Calculated properties

According to LDA, Nb₂CN (I4/mmm) (remark: doubtful: it includes the strain energy of another functional's geometry) has a configurational energy (P4/nmm ordering taken as zero) of -9.221 meV atom⁻¹.

At the PBE level, PdAu (I4/mmm) shows a configurational energy (P4/nmm ordering taken as zero) of -17.30 meV atom⁻¹.

At the PBE+D3 level, ordered AgI₀.₅Br₀.₅ (Imma) shows a configurational energy (P4/nmm ordering taken as zero) of -3.282 meV atom⁻¹.